Calculated properties

crystal; space group; method; near-Fermi-level density of states (DOS, window half-width ≈ 0.2 eV) [states/eV per atom]
SnNI; P4/nmm; rVV10+SOC; 0.755